Computed values

formula	case	method	remark	result
bare Ru(0001) surface	reaction Ta(NMe2)5 → C10H29N5Ta* + H* (by C-H scission; Ta(NMe2)5 = pentakis(dimethylamido)tantalum) at a full inhibitor layer of bis(dimethylamino)dimethylsilane (bound by SiMe2(NMe2)2 → SiC6H17N2* + ½ H2; 1.9 per nm²), 1.57 nm² supercell	rev-vdW-DF2//r2SCAN+rVV10	not checked against measurements; a product has no bond to the surface, and might desorb; the inhibitors move aside, over an unknown barrier	ΔE_rxn (separated reactants → adsorbed products) 0.47 eV
MoO2Br* → MoOBr* + O* on Mo(110)	-	optB88-vdW//rev-vdW-DF2	this method puts whole depositions too far uphill	energy change of the surface reaction, each species adsorbed on its own -0.65 eV